{"formula": "ordered Mg0.5Zn0.5O", "sg": "Pmc2_1, #26", "case": "W_Zn, ordered alloy, chemical potentials referenced to the elemental phases", "xc": "HSE06", "remark": "a hybrid suits this metal reservoir poorly; not checked against measurements", "formation energy with Fermi level in mid gap [eV]": 0.67, "most stable charge with Fermi level in mid gap [e]": 3, "formation energy with Fermi level at valence band top (charge +4) [eV]": -6.23, "formation energy with Fermi level at valence band top (charge +3) [eV]": -5.13, "formation energy with Fermi level at valence band top (charge +2) [eV]": -3.12}
{"formula": "hydroxylated (101) surface of α-cristobalite SiO2, 4.9 OH nm⁻², all single silanols", "case": "reaction O-H* + CrO2Cl2 → O-CrO2Cl* + HCl (first ligand exchange), 1.63 nm² surface cell", "xc": "transition-state theory on HSE06-D3(BJ)//r2SCAN+rVV10", "remark": "r2SCAN+rVV10 missed its lab check on barriers", "log10 of the rate of crossing the barrier in s⁻¹ (from the gas at 1 Torr, per free site, 100 °C)": -2.8, "log10 of the rate of crossing the barrier in s⁻¹ (from the gas at 1 Torr, per free site, 200 °C)": -2.2, "log10 of the rate of crossing the barrier in s⁻¹ (from the gas at 1 Torr, per free site, 300 °C)": -1.7, "log10 of the rate of crossing the barrier in s⁻¹ (from the gas at 1 Torr, per free site, 400 °C)": -1.4, "log10 of the rate constant of crossing the barrier in s⁻¹ (from the adsorbed state, 100 °C)": 2.7, "log10 of the rate constant of crossing the barrier in s⁻¹ (from the adsorbed state, 200 °C)": 4.6}
{"formula": "gaseous WF(NH2)", "case": "name: amidofluorotungsten", "xc": "G0W0@ωB97X-D3(BJ)//ωB97X-D3(BJ)", "remark": "not checked against measurements; a ground state's spin is unsure", "binding energy of occupied level 7 (counted from the highest, with levels of like energy grouped) [eV]": 16.4, "binding energy of occupied level 8 (counted from the highest, with levels of like energy grouped) [eV]": 17.9, "binding energy of occupied level 9 (counted from the highest, with levels of like energy grouped) [eV]": 27.2, "binding energy of occupied level 10 (counted from the highest, with levels of like energy grouped) [eV]": 35.8}
{"formula": "Ge on Ga's site with added H near the interface of SiO2 on the polar faces of GaN", "case": "at a depth of 3.2 Å in GaN, measured from interface 1 between its Ga face (0001) and SiO2", "xc": "HSE06", "remark": "one site in one model", "net spin moment (charge state 0) [μB]": 0.00}
{"formula": "aluminum nitride", "case": "Ta_Al, charge 0, spin 1, about C3v symmetry, nucleus: Al with 4 N at 1.86 to 1.90 Å, 3.19 Å from the atom with the most spin, mean of 6 alike", "xc": "HSE06", "remark": "the isotropic part lacks core polarization", "principal ²⁷Al hyperfine value (smallest in size) [MHz]": 8.07, "principal ²⁷Al hyperfine value (middle in size) [MHz]": 9.02, "principal ²⁷Al hyperfine value (largest in size) [MHz]": 10.8}
{"formula": "fluorinated monoclinic ZrO2(001), with 7.5 bridging F per nm², after replacing 5.6 O per nm² by 2 F each", "case": "reaction O(surface) + 2 HF(g) → 2 F(surface) + H2O(g), 1.07 nm² surface cell", "xc": "(RPA+rSE)@PBEsol//r2SCAN+rVV10", "remark": "not checked against measurements; rSE may overbind here", "mean reaction energy (from zero up to this coverage) [eV]": -1.63}
{"formula": "Hf(HBr)(NH2)Br2(ads) on HfN(100) with Hf/N termination", "xc": "rev-vdW-DF2", "remark": "this method missed its lab check; a structure isn't fully relaxed; a bond is so stretched that an adsorbate may be little more than its pieces; some starts fell apart, so it may be short-lived", "formation energy (against Hf(s), HBr(g), NH3(g) and H2(g)) [eV]": -6.80}
{"formula": "diamond (carbon)", "case": "migration of the Bi_C–V_C pair, path: the lowest for long-range travel, charge -1", "xc": "PBEsol", "remark": "depends on the cell's size; the same calculation in r2SCAN missed its lab check", "migration volume (positive if pressure raises the barrier) [Å³]": 5.9, "slope of the migration barrier with tensile biaxial strain in the (001) plane (minimum over orientations) [meV/%]": -493, "slope of the migration barrier with tensile biaxial strain in the (001) plane (maximum over orientations) [meV/%]": 124, "slope of the migration barrier with tensile strain under uniaxial stress along [110] (minimum over orientations) [meV/%]": -244, "slope of the migration barrier with tensile strain under uniaxial stress along [110] (maximum over orientations) [meV/%]": 361}
{"formula": "interstitial-type O defect near the boundary of non-crystalline HfO2 on non-crystalline Al2O3", "case": "1.7 Å from interface 1 in a-Al2O3, coordinated by 2 Al and 1 Hf in the +2 charge state and by 3 Al in the -2 charge state", "xc": "r2SCAN", "remark": "one site in one model; shallow levels aren't counted; includes a wider rearrangement of the stack; the defect moves or rebonds away from this site; its depth differs with its charge", "stable charge with the Fermi level at the VBM of amorphous HfO2 [e]": 2, "stable charge with the Fermi level at the CBM of amorphous HfO2 [e]": -2}
{"formula": "niobium trialuminide", "sg": "I4/mmm, #139", "case": "K_Nb, element-rich limits at μ_i = μ_i(pure element) or where a vacancy formation energy reaches zero, other compounds neglected", "xc": "PBEsol on r2SCAN geometries", "remark": "not checked against measurements", "solution energy (Nb-rich, K from bulk K) [eV]": 5.15, "solution energy (Al-rich, K from bulk K) [eV]": 3.46}
{"formula": "amorphous Ga-Zn-O with Ga:Zn = 2:1", "case": "O atom (bonded to 1 Ga and 2 Zn; 3.15 Å from the defect) at an O vacancy (charge +2; the missing O was bonded to 2 Ga and 1 Zn; nearest metals Zn at 2.6 Å, Zn at 3.0 Å, Ga at 3.1 Å, Ga at 3.2 Å and Ga at 3.6 Å)", "xc": "HSE06 on r2SCAN geometries", "remark": "such values missed their lab check; a learned potential made the glass", "quadrupole coupling C_Q of ¹⁷O [MHz]": 6.02}
{"formula": "bare bixbyite Y2O3(111)", "case": "recoil ejection of O from the surface, 10.19 eV primary knock-on atom O in the topmost position, 3 O–Y bonds to the slab, directed along the normal toward vacuum, 1.94 nm² cell, 0 K, one simulation", "xc": "r2SCAN molecular dynamics", "magnetic moment within the O's atomic spheres (at 55.73 fs) [μB]": 1.13, "magnetic moment within the O's atomic spheres (at 69.08 fs) [μB]": 1.18}
{"formula": "CO2(ads) → CO(ads) + O(ads) on Ru(10-15) at an O precoverage of 8.9 nm⁻²", "case": "surface cell area 1.35 nm²", "xc": "harmonic transition-state theory on optB88-vdW//rev-vdW-DF2", "remark": "the same calculation in rev-vdW-DF2 missed its lab check on clean surfaces' barriers; the layer rearranges into a higher form than its reference, and a lower one may exist; the barrier may be too high, as the path starts above the reactants' lowest state; the search may have missed a lower arrangement of the layer", "log10 of the backward rate constant in s⁻¹ (300 °C, per site at unit coverages)": 5.2}
{"formula": "monoclinic hafnia", "case": "nearest-neighbor C_O–Ca_Hf pair, charge -1, spin 1/2, on the O site with 3 Hf at a mean 2.08 Å, about C1 symmetry, nucleus: Hf with 7 O at 2.04 to 2.23 Å, 3.11 Å from the atom with the most spin", "xc": "PBEsol on HSE06 geometries", "net spin on the atom (in its Voronoi cell) [electrons]": 0.012}
{"formula": "reaction MoO2(acac)2* → MoO(acac)2* + O* on Mo(321) precovered with 5.4 CH3 per nm²", "case": "1.67 nm² cell, acac: acetylacetonate", "xc": "optB88-vdW//rev-vdW-DF2", "remark": "the same calculation in rev-vdW-DF2 missed its lab check on clean surfaces' barriers; the layer rearranges into a higher form than its reference, and a lower one may exist; the barrier may be far too high, as the path may not begin at the reactant's lowest pose; the search may have missed a lower arrangement of the layer", "activation barrier from the adsorbed reactant [eV]": 1.49}
{"formula": "an As vacancy near the interface of Al2O3 on In-terminated InAs(001)", "case": "2.0 Å into the InAs from interface 1, the upper cation-terminated (001) face of InAs against Al2O3, at a site bonded to 4 In", "xc": "HISS", "remark": "one site in one model; a metastable level in HSE06; includes a wider rearrangement of the stack; the defect moves or rebonds away from this site; not converged with the cell's size; the same calculation in HSE06 missed its lab check", "transition level above valence band of InAs (+3/+2) [eV]": 0.54}
{"formula": "gallium(III) nitride", "case": "nearest-neighbor Sn_Ga–Zn_Ga pair, energetically preferred configuration in each charge state", "xc": "DD-r2SCAN", "remark": "not checked against measurements", "lowest principal value of the elastic dipole (positive if it expands the crystal) (charge 0) [eV]": 9.8, "middle principal value of the elastic dipole (positive if it expands the crystal) (charge 0) [eV]": 10.6, "highest principal value of the elastic dipole (positive if it expands the crystal) (charge 0) [eV]": 10.7}
{"formula": "polar orthorhombic (Pca21) Hf0.75Zr0.25O2 with Sc on 12.5% of the cation sites and compensating vacancies on 3.12% of the O sites", "case": "σ = 0, Hf21Zr7Sc4O62 SQS (one configuration), monodomain, direction 1 = longest axis, direction 3 = +P defined from the fluorite structure", "xc": "HSE06", "remark": "not checked against measurements", "elastic constant C44 [GPa]": 75, "elastic constant C55 [GPa]": 56, "elastic constant C66 [GPa]": 93}
{"formula": "aqueous species Y(NH2O)(H2O)6²⁺", "case": "distorted dodecahedral, singlet, ligand bound by 1 O on N and 1 amine N; ligand, in any protonation state: hydroxylamine", "xc": "ωB97M-V/SMD//B3LYP-D4 with no outer waters", "intrinsic atomic orbital charge on Y [e]": 1.43, "intrinsic atomic orbital charge on the NH2O ligand [e]": -0.45, "mean intrinsic atomic orbital charge per water ligand [e]": 0.17, "intrinsic atomic orbital charge on the most positive H [e]": 0.435}
{"formula": "InGaZnO4 (amorphous, quench rate = 270 K/ps)", "case": "In atom (bonded to 5 O; to 6 O without the defect; 2.60 Å from the defect) at an O vacancy with one H 4.6 Å away (charge +1; as H on metal; the missing O was bonded to 1 In and 3 Zn; the metals nearest to the vacant site are Zn at 1.9 Å, Zn at 2.3 Å, In at 2.6 Å, Zn at 2.9 Å and Ga at 3.2 Å)", "xc": "r2SCAN", "remark": "such values missed their lab check, which had only other elements; a learned potential made the glass; includes a lasting rearrangement of the glass", "quadrupole coupling C_Q of ¹¹⁵In [MHz]": 205, "field-gradient asymmetry η": 0.63}
{"formula": "AlH3F* + RuF4* → RuHF4* + AlH2F* on RuAl(110) (Al/Ru termination)", "xc": "r2SCAN+rVV10//rev-vdW-DF2", "remark": "the same calculation in rev-vdW-DF2 missed its lab check; the energy of spin polarization is rev-vdW-DF2's; the path may rise further; only an estimate, as no saddle converged; the slab's lower magnetic state isn't used; further bonds break past the saddle; the top lies below the separated reactants or products", "activation barrier from the separately adsorbed reactants [eV]": -0.01}
{"formula": "Ni(CH3NC(CH3)NCH2)/NiAl(100) (Al-terminated)", "xc": "rev-vdW-DF2", "remark": "this method missed its lab check", "formation energy (against Ni(s), CH4(g), NH3(g) and H2(g)) [eV]": 1.96}
{"formula": "amorphous GaF3", "case": "reaction Ga(C2H5)2* + F* → Ga vacancy + GaF(C2H5)2(g) at a top Ga atom (originally bonded to 5 F), 1.39 nm² cell", "xc": "RPBE//r2SCAN+rVV10", "remark": "not checked against measurements; a state may be metastable; one site of one small amorphous model", "desorption energy of the etch product [eV]": 1.15}
{"formula": "Sc-doped rock-salt MgO (2 Sc replacing Mg, 1 Mg vacancy, 16 formula units)", "case": "lowest arrangement found, stress-free, space group Fmm2, pseudocubic axes a ≤ b ≤ c", "xc": "r2SCAN+rVV10", "remark": "not checked against measurements; includes local shifts around the defects", "mean polar displacement of Mg along a [Å]": 0.007, "mean polar displacement of Mg along b [Å]": 0.007, "mean polar displacement of Mg along c [Å]": 0.000, "ionic polarization from formal charges [μC/cm²]": 0.2}
{"formula": "In-Ga-Zn oxide (amorphous, 3:2:1 metal atomic ratio)", "case": "In atom (neighbours O at 2.07, 2.13, 2.18, 2.21, 2.26 and 2.31 Å; nearest metal In at 2.96 Å; 2.97 Å from the defect) at interstitial H (charge +1; as a hydroxyl; nearest metals In at 2.6 Å, In at 2.7 Å, In at 2.7 Å, Ga at 2.8 Å and In at 3.0 Å)", "xc": "HSE06 on r2SCAN geometries", "remark": "such values missed their lab check, which had only other elements; a learned potential made the glass", "quadrupole coupling C_Q of ¹¹⁵In [MHz]": 113, "field-gradient asymmetry η": 0.66}
{"formula": "N substituting for O near the interface of SiO2 on Si3N4", "case": "1.4 Å from interface 2 in a-SiO2, coordinated by 2 Si", "xc": "HSE06", "remark": "one site in one model; this method missed its lab check; includes rebonding", "vertical level above valence band of amorphous Si3N4 (charge +1 to 0) [eV]": 4.33, "relaxation energy after the vertical transition (charge +1 to 0) [eV]": 4.11, "mass-weighted displacement ΔQ between the charge states (+1/0) [amu^½ Å]": 9.7}
{"formula": "H3O⁺-mediated Si–C bond hydrolysis in Si(OH)3–CH3 (low-k SiCOH cluster model) in aqueous solution", "case": "4 extra explicit H2O, [etchant] = 1 M, dissociative mechanism", "xc": "B3LYP-D4/C-PCM", "remark": "this method missed its lab check; a structure keeps a stray imaginary mode; probably too high, as the hydronium must stay beside the bond", "Gibbs energy rise at 25 °C (between the two points that set ωB97M-V's barrier) [kJ/mol]": 162.9}
{"formula": "rearranged form of amorphous Al2O3 with F, then modified (O replaced by 2 F: 0.9 per nm²)", "case": "recoil ejection of AlF from the surface, kick along the outward normal to the group AlF as a whole with ligands that it shared with its neighbours, which has 3 Al-O, 1 Al-F and 1 F-Al bonds to the surface and whose Al lies 3.95 Å below the highest atom, 1.11 nm² cell at 0 K, one trajectory after a recoil of 27.5 eV", "xc": "r2SCAN molecular dynamics", "remark": "a learned potential made the glass", "largest displacement in the slab (as the AlF comes clear) [Å]": 3.19}
{"formula": "amorphous In-Zn oxide (In:Zn = 1:3)", "case": "hydroxyl's O at interstitial H (charge +1)", "xc": "r2SCAN with a full core hole", "remark": "such values missed their lab check; a learned potential made the glass; some sites include a lasting rearrangement of the glass", "centroid of the O K-edge absorption (over 528 to 548 eV, with 1 eV broadening, calibrated to ZnO's measured peak, mean over the 6 sites where it's bonded to 2 In and 1 Zn) [eV]": 539.39, "centroid of the O K-edge absorption (over 528 to 548 eV, with 1 eV broadening, calibrated to ZnO's measured peak, mean over the 4 sites where it's bonded to 1 In and 1 Zn) [eV]": 539.48, "centroid of the O K-edge absorption (over 528 to 548 eV, with 1 eV broadening, calibrated to ZnO's measured peak, mean over the 8 sites where it's bonded to 1 In and 2 Zn) [eV]": 539.30, "centroid of the O K-edge absorption (over 528 to 548 eV, with 1 eV broadening, calibrated to ZnO's measured peak, mean over the 12 sites where it's bonded to 3 Zn) [eV]": 539.53, "shift of the onset of the O K-edge absorption (relative to the same atom without the defect, mean over 31 sites) [eV]": 1.72, "shift of the onset of the O K-edge absorption (relative to the same atom without the defect, lowest of 31 sites) [eV]": 1.10}
{"formula": "β-ZrF4 (-111) facet", "case": "reaction Zr(NMe2)4* → Zr vacancy + Zr(NMe2)4(g) at a top Zr atom (originally bonded to 6 F), 1.80 nm² surface cell", "xc": "RPBE//r2SCAN+rVV10", "remark": "not checked against measurements; a state may be metastable", "desorption energy of the etch product [eV]": -0.47}
{"formula": "HfO2/SiO2 on Si0.75Ge0.25(001) strained to Si", "case": "added P atom (bonded to 4 Si at 2.33 to 2.37 Å; 3.2 Å into the Si0.75Ge0.25 from the Si0.75Ge0.25/SiO2 interface at the channel's upper face) at P on Si's site with added H (charge 0; 1.9 Å into the Si0.75Ge0.25 from the Si0.75Ge0.25/SiO2 interface at the channel's upper face) in a stack", "xc": "HSE06 ΔSCF", "remark": "atoms' shifts narrowly missed their lab check; one small model of the interface; the alloy is an ordered stand-in", "core-level P 2p3/2 binding energy (from the valence band maximum of Si0.75Ge0.25, calibrated to one measured line) [eV]": 129.56}
{"formula": "additional tin atom in the amorphous TiO2 matrix", "case": "q = +2, midgap Fermi level, mean over the most stable site in each supercell", "xc": "PBEsol on r2SCAN geometries", "remark": "not checked against measurements; a learned potential made the glass", "solution energy (against bulk Sn) [eV]": -1.64, "solution energy (against a free Sn atom) [eV]": -5.21}